Computed values

TaNbAsP (Pc, #7), neutral point defect Nb_Ta (site 2 of 2), 32 atoms per supercell, pure elements as reference; r²SCAN; defect formation energy -0.25 eV
Zr3V2C5 (C2/m, #12), neutral point defect v_C (next to 1 V and 5 Zr), 30-atom host supercell; r2SCAN+D3(BJ)-ATM; DOS within ~0.4 eV of E_F 0.367 states/eV per atom